First-principles data

Compound; Case; Theory; Remark; Quadrupole coupling C_Q of ⁷¹Ga [MHz]
amorphous InGaZnO4 of low density (5.53 g/cm³); Ga atom (bonded to 5 O at 1.83 to 2.18 Å), defect-free, quenched sample 2; HSE06 on r²SCAN geometries; "such values missed their lab check; a learned potential made the glass"; 21.6